First-principles data

reaction Ru(CH2CHCH2)2(cod)(g) → Ru(s) + 17/2 C(s) + 11/2 CH4(g), cod: 1,5-cyclooctadiene / RPBE//rev-vdW-DF2 (remark: this method missed its lab check, putting depositions too far uphill) / electronic reaction energy -6.24 eV / reaction free energy with each gas at 1 bar (200 °C) -9.63 eV / reaction free energy with each gas at 1 bar (300 °C) -10.26 eV / reaction free energy with each gas at 1 bar (400 °C) -10.87 eV
reaction Mo(acac)3(g) + 15/2 CH3CH(CH3)OH(g) → Mo(s) + 15/2 CH3C(CH3)O(g) + 2 CH3CHO(g) + 4 CO(g) + 7 CH4(g), acac: acetylacetonate / r2SCAN+rVV10//rev-vdW-DF2 (remark: this method missed its lab check, putting depositions too far uphill) / electronic reaction energy 7.30 eV / reaction free energy with each gas at 1 bar (200 °C) -3.40 eV / reaction free energy with each gas at 1 bar (300 °C) -5.35 eV / reaction free energy with each gas at 1 bar (400 °C) -7.28 eV
reaction 3 Rh(CH2CHCH2)(CO)2(g) + 4 SiH3N(CH3)2(g) → Rh3Si4(s) + 3 CH3CHCH2(g) + 4 HN(CH3)2(g) + 6 CO(g) + 5/2 H2(g) / optB88-vdW//rev-vdW-DF2 (remark: this method missed its lab check, putting depositions too far uphill) / electronic reaction energy -1.95 eV / reaction free energy with each gas at 1 bar (200 °C) -7.02 eV / reaction free energy with each gas at 1 bar (300 °C) -8.08 eV / reaction free energy with each gas at 1 bar (400 °C) -9.13 eV
reaction 2 Ni(EtCp)2(g) + SiCl4(g) + 4 H2(g) → Ni2Si(s) + 4 EtCpH(g) + 4 HCl(g), EtCpH: 1-ethylcyclopentadiene / optB88-vdW//rev-vdW-DF2 (remark: this method missed its lab check, putting depositions too far uphill) / electronic reaction energy -0.11 eV / reaction free energy with each gas at 1 bar (200 °C) -0.89 eV / reaction free energy with each gas at 1 bar (300 °C) -1.11 eV / reaction free energy with each gas at 1 bar (400 °C) -1.32 eV
reaction 1/2 [NiCl2]2(g) + 3 SiH3CH3(g) → NiSi2(s) + SiCl2(g) + 3 H2(g) + 3 CH4(g) / rev-vdW-DF2 (remark: this method missed its lab check, putting depositions too far uphill) / electronic reaction energy -3.26 eV / reaction free energy with each gas at 1 bar (200 °C) -4.86 eV / reaction free energy with each gas at 1 bar (300 °C) -5.19 eV / reaction free energy with each gas at 1 bar (400 °C) -5.52 eV
reaction RuOF4(g) + 2 NH3(g) → Ru(s) + N2(g) + H2O(g) + 4 HF(g) / rev-vdW-DF2 (remark: this method missed its lab check, putting depositions too far uphill) / electronic reaction energy -3.04 eV / reaction free energy with each gas at 1 bar (200 °C) -5.16 eV / reaction free energy with each gas at 1 bar (300 °C) -5.56 eV / reaction free energy with each gas at 1 bar (400 °C) -5.97 eV
reaction Ir(acac)3(g) + Al(CH3)3(g) → IrAl(s) + 6 C2H4(g) + 6 CO(g) + 3 H2(g), acac: acetylacetonate / RPBE//rev-vdW-DF2 (remark: this method missed its lab check, putting depositions too far uphill) / electronic reaction energy 6.70 eV / reaction free energy with each gas at 1 bar (200 °C) -3.82 eV / reaction free energy with each gas at 1 bar (300 °C) -5.72 eV / reaction free energy with each gas at 1 bar (400 °C) -7.62 eV
reaction 3/2 Co(s) + O2(g) → 1/2 Co3O4(s) / RPBE//rev-vdW-DF2 (remark: not checked against measurements) / electronic reaction energy -3.03 eV / reaction free energy with each gas at 1 bar (200 °C) -2.03 eV / reaction free energy with each gas at 1 bar (300 °C) -1.83 eV / reaction free energy with each gas at 1 bar (400 °C) -1.63 eV
the reaction 1/2 [Cu(Me-amd)]2(g) + 3 Al(CH3)3(g) → CuAl2(s) + Al(Me-amd)(CH3)2(g) + 7 CH3(g), Me-amd: N,N'-dimethylacetamidinate / rev-vdW-DF2 (remark: this method missed its lab check, putting depositions too far uphill) / electronic reaction energy 10.04 eV / reaction free energy with each gas at 1 bar (200 °C) 6.60 eV / reaction free energy with each gas at 1 bar (300 °C) 6.00 eV / reaction free energy with each gas at 1 bar (400 °C) 5.40 eV
the reaction Ti(CH3)Cl3(g) + 5 Al(CH3)2Cl(g) + 7/2 H2(g) → TiAl(s) + 4 Al(CH3)Cl2(g) + 7 CH4(g) / r2SCAN+rVV10//rev-vdW-DF2 (remark: this method missed its lab check, putting depositions too far uphill) / electronic reaction energy -5.07 eV / reaction free energy with each gas at 1 bar (200 °C) -4.65 eV / reaction free energy with each gas at 1 bar (300 °C) -4.68 eV / reaction free energy with each gas at 1 bar (400 °C) -4.70 eV
reaction Co(CH2CHCH2)(CO)3(g) + 6 SiH2Cl2(g) → CoSi2(s) + 4 SiHCl3(g) + CH3CHCH2(g) + 3 CO(g) + 7/2 H2(g) / r2SCAN+rVV10//rev-vdW-DF2 (remark: this method missed its lab check, putting depositions too far uphill) / electronic reaction energy 0.16 eV / reaction free energy with each gas at 1 bar (200 °C) -2.55 eV / reaction free energy with each gas at 1 bar (300 °C) -3.06 eV / reaction free energy with each gas at 1 bar (400 °C) -3.57 eV
the reaction 20 CoSi2(s) + Co(iPr-dad)2(g) → Si3N4(s) + 21 CoSi(s) + 16 SiC(s) + 16 H2(g), iPr-dad: 1,4-diisopropyl-1,4-diazabutadiene / RPBE//rev-vdW-DF2 (remark: this method missed its lab check, putting depositions too far uphill) / electronic reaction energy -5.83 eV / reaction free energy with each gas at 1 bar (200 °C) -16.33 eV / reaction free energy with each gas at 1 bar (300 °C) -17.81 eV / reaction free energy with each gas at 1 bar (400 °C) -19.28 eV
the reaction 5 Ta((CH3)3CN)(N(CH3)2)3(g) + 29/2 Si2Cl6(g) → Ta5Si3(s) + 5 CH3C(CH2)CH3(g) + 10 CH3NCH2(g) + 26 SiCl2(g) + 10 HCN(g) + 35 HCl(g) / RPBE//rev-vdW-DF2 (remark: this method missed its lab check, putting depositions too far uphill) / electronic reaction energy 85.15 eV / reaction free energy with each gas at 1 bar (200 °C) 28.55 eV / reaction free energy with each gas at 1 bar (300 °C) 18.25 eV / reaction free energy with each gas at 1 bar (400 °C) 7.99 eV
reaction RuH2(PF3)4(g) + 18 Al(CH3CH(CH2)CH3)3(g) → RuAl6(s) + 12 Al(CH3CH(CH2)CH3)2F(g) + 8 CH3CH(CH3)CH3(g) + 22 CH3C(CH2)CH3(g) + 2 H2(g) + 4 PH3(g) / RPBE//rev-vdW-DF2 (remark: this method missed its lab check, putting depositions too far uphill) / electronic reaction energy -9.93 eV / reaction free energy with each gas at 1 bar (200 °C) -34.77 eV / reaction free energy with each gas at 1 bar (300 °C) -39.44 eV / reaction free energy with each gas at 1 bar (400 °C) -44.06 eV
reaction Ti(N(CH3)2)2Cl2(g) + 5/2 [AlI3]2(g) + 13/2 H2(g) → Al3Ti(s) + 2 AlCl(g) + 2 CH3NCH2(g) + 15 HI(g) / RPBE//rev-vdW-DF2 (remark: this method missed its lab check, putting depositions too far uphill) / electronic reaction energy 19.68 eV / reaction free energy with each gas at 1 bar (200 °C) 12.41 eV / reaction free energy with each gas at 1 bar (300 °C) 11.09 eV / reaction free energy with each gas at 1 bar (400 °C) 9.79 eV
reaction Ru(C6H6)(chd)(g) + 1/3 Si3H8(g) → RuSi(s) + 2 C6H6(g) + 7/3 H2(g), chd: 1,3-cyclohexadiene / optB88-vdW//rev-vdW-DF2 (remark: this method missed its lab check, putting depositions too far uphill) / electronic reaction energy -2.39 eV / reaction free energy with each gas at 1 bar (200 °C) -4.41 eV / reaction free energy with each gas at 1 bar (300 °C) -4.77 eV / reaction free energy with each gas at 1 bar (400 °C) -5.13 eV